DFT results

An ordered alloy with Mn on 1 of 16 Mo sites in Mo (Im-3m) (neutral Mo15Mn cell of symmetry Pm-3m, in tension along [100], other stresses relaxed) was studied in r2SCAN, where its transverse strain (perpendicular to the load and to [010], at 1% tensile strain) equals -0.3 %, its transverse strain (perpendicular to the load and to [010], at 2.5% tensile strain) equals -0.6 %, its transverse strain (perpendicular to the load and to [010], at 5% tensile strain) equals -1.3 %, its transverse strain (perpendicular to the load and to [010], at 7.5% tensile strain) equals -1.9 %, its transverse strain (perpendicular to the load and to [010], at 10% tensile strain) equals -2.6 % and its transverse strain (perpendicular to the load and to [010], at 12.5% tensile strain) equals -3.4 %.